First-principles data

Al(CH3)ClF adsorbed on Al-terminated D023-ZrAl3(110) was studied in optB88-vdW//rev-vdW-DF2 (remark: the same calculation in rev-vdW-DF2 missed its lab check on binding energies), where its harmonic free energy of adsorption at 10 Pa (200 °C) equals -0.66 eV, its harmonic free energy of adsorption at 10 Pa (300 °C) equals -0.39 eV and its harmonic free energy of adsorption at 10 Pa (400 °C) equals -0.13 eV.
Within optB88-vdW//rev-vdW-DF2, C2H6 adsorbed on Al-terminated NiAl(100) (remark: the same calculation in rev-vdW-DF2 missed its lab check on binding energies) is found to have a harmonic free energy of adsorption at 10 Pa (200 °C) of 0.68 eV, a harmonic free energy of adsorption at 10 Pa (300 °C) of 0.85 eV and a harmonic free energy of adsorption at 10 Pa (400 °C) of 1.03 eV.
Within optB88-vdW//rev-vdW-DF2, Al(iPr-amd)(C2H5)2 adsorbed on Al/Cu-terminated θ-CuAl2(101) (iPr-amd: N,N'-diisopropylacetamidinate) (remark: the same calculation in rev-vdW-DF2 missed its lab check on binding energies) is found to have a harmonic free energy of adsorption at 10 Pa (200 °C) of 0.41 eV, a harmonic free energy of adsorption at 10 Pa (300 °C) of 0.75 eV and a harmonic free energy of adsorption at 10 Pa (400 °C) of 1.08 eV.
Within RPBE//rev-vdW-DF2, Al(CH3)2Cl adsorbed on Rh(100) (remark: the same calculation in rev-vdW-DF2 missed its lab check on binding energies; some starts fell apart, so it may be short-lived) is found to have a harmonic free energy of adsorption at 10 Pa (200 °C) of 0.57 eV, a harmonic free energy of adsorption at 10 Pa (300 °C) of 0.85 eV and a harmonic free energy of adsorption at 10 Pa (400 °C) of 1.13 eV.